Calculated properties

When Mn at the (10-11)[1-210] symmetric tilt grain boundary in hcp Ru (occupying Ru lattice sites, 2.53 solutes per nm²) is calculated with LDA + Landauer transport (remark: the same calculation in r2SCAN missed its lab check on pure metals' clean boundaries; the functionals differ widely on the added resistance; what a magnetic solute adds depends strongly on the functional; the functionals differ on the solute's moment; may not be converged; its magnetic state is unsure), the spin-up RA product is 0.567 fΩ m² and the AR_↓ is 0.593 fΩ m².
We ran DFT-PBEsol on polar orthorhombic (Pca21) ZrO2 with Ga on 12.5% of the cation sites and F on 6.25% of the anion sites (zero stress, single Zr28Ga4O60F4 SQS, single domain, axis 1 ∥ long axis, axis 3 ∥ P (fluorite reference)) (remark: not checked against measurements; functionals disagree widely) and found that its piezoelectric strain coefficient d33,f of a laterally clamped film, along c is -3.91 pm/V.
When the surface dissociation step CH2CHCH* + * → CHCHCH* + H* on Al/Ir-terminated IrAl(110) is calculated with r2SCAN+rVV10//rev-vdW-DF2 (remark: the same calculation in rev-vdW-DF2 missed its lab check), the intrinsic activation energy of the surface step, from the adsorbed reactant is 0.29 eV.
We ran DFT (r2SCAN) on interstitial H in amorphous In-Zn oxide (In:Zn = 5:1) (charge -1, with H bonded to In at 1.82 Å, and 2.59 Å from the nearest O) (remark: a learned potential made the glass; this method's wavenumbers just missed their lab check) and found that its harmonic ν_max of H is 1488 cm-1 and its net Bader charge of H is -0.46 e.
When the HfSi(210) surface reaction HfI3* → HfI2* + I* (Si-terminated slab, cell edges b < c < a) is calculated with harmonic transition-state theory on optB88-vdW//rev-vdW-DF2 (remark: the same calculation in rev-vdW-DF2 missed its lab check on barriers), the 200 °C forward rate constant, log10(k/s⁻¹) is 7.1, the 300 °C forward rate constant, log10(k/s⁻¹) is 8.0, the 400 °C forward rate constant, log10(k/s⁻¹) is 8.6 and the log10 of the reverse reaction rate per site in s⁻¹ at unit coverages and 300 °C is 12.5.
We ran PBEsol on HSE06 geometries on a vacant Si site in 4H-SiC (4H polytype, charge -2, spin 1, on the quasi-cubic site of Si, about Cs symmetry, nucleus: Si with 4 C at 1.82 to 1.90 Å, 4.89 Å from the atom with the most spin, mean of 2 alike) (remark: not fully relaxed) and found that its site spin magnetisation (Voronoi-cell integration) is 0.012 electrons.
We ran hybrid DFT (HSE06) on a vacant N site complexed with a C-for-N substitution in beta-Si3N4 (charge +1, spin 1/2, on the N site with 3 Si at a mean 1.74 Å and the N site with 3 Si at a mean 1.74 Å, about C1 symmetry, nucleus: Si with 3 N at 1.73 to 1.75 Å and 1 C at 1.82 Å, 1.82 Å from the atom with the most spin) (remark: this charge is never the stable one) and found that its site spin magnetisation (Voronoi-cell integration) is 0.017 electrons, its local s-channel spin population (PAW-sphere projection) is -0.004 electrons, its p-orbital spin population in the atom's PAW sphere is -0.006 electrons and its d-projected spin magnetization within the atom's PAW sphere is 0.011 electrons.
We ran RPBE ΔSCF on r2SCAN+rVV10 geometries on a surface Ti atom (bonded to H and 7 Si, and to C and Al of the adsorbate; 0.1 Å above the adsorbate-free surface's top heavy atom) beside intact adsorbed AlMe3 on TiSi2(001) (Strukturbericht C54, clean surface) (at a coverage of 0.64/nm²) (remark: its lab check passed, but had no case like this; the thin slab distorts; the surface is metastable, as it has a lower form; its calibration, in a metal, may not carry over; a bond of the surface opens) and found that its Ti 2p3/2 binding energy (referenced to the Fermi level, calibrated to one measured line) is 453.90 eV.